wurtzite GaN (P63mc), Be on Ga's site next to a vacancy of N, charge +2, atom: Be with 3 N at 1.69 to 1.70 Å, part of the defect | r2SCAN ΔSCF (remark: such values missed their lab check, which had only other elements; functionals differ on Be's initial-state shifts) | initial-state Be 1s binding-energy shift with respect to the Be_Ga defect with charge -1 1.02 eV | final-state component of the Be 1s CLS (vs. Be_Ga with q = -1) 0.26 eV
zinc blende indium(III) phosphide (F-43m), Sn<sub>In</sub>–Be<sub>In</sub> pair, charge 0, atom: Be with 4 P at 2.23 to 2.30 Å, part of the defect | r2SCAN ΔSCF (remark: such values missed their lab check, which had only other elements; one k-point can split like atoms by about 0.3 eV; functionals differ on Be's initial-state shifts) | initial-state Be 1s binding-energy shift with respect to the Be_In defect with charge -1 0.31 eV | final-state component of the Be 1s CLS (vs. Be_In with q = -1) 0.01 eV